crystal & space group & system & functional & remark & static permittivity & experiment \\
\hline
AgI & F-43m & started as zinc blende & DFT (PBEsol) & doubtful & 7.2 & static permittivity 7 (zinc blende) \\